First-principles data

Na2HgF4 (space group No. 139), at 2 GPa / PBEsol / calculated band-gap energy: 1.56 eV